CH₃NCH₂/Mo(110) by detailed balance with unit sticking on RPBE//rev-vdW-DF2 (remark: the same calculation in rev-vdW-DF2 missed its lab check on binding energies) → base-10 logarithm of the desorption rate constant in s⁻¹ at 200 °C 1.0, base-10 logarithm of the desorption rate constant in s⁻¹ at 300 °C 3.9, base-10 logarithm of the desorption rate constant in s⁻¹ at 400 °C 5.9
Ru(Me-amd)2(CO)2 adsorbed on Ru(10-15), Me-amd: N,N'-dimethylacetamidinate by detailed balance with unit sticking on rev-vdW-DF2 (remark: this method missed its lab check on binding energies; some starts fell apart, so it may be short-lived) → base-10 logarithm of the desorption rate constant in s⁻¹ at 200 °C -35.1, base-10 logarithm of the desorption rate constant in s⁻¹ at 300 °C -24.6, base-10 logarithm of the desorption rate constant in s⁻¹ at 400 °C -17.2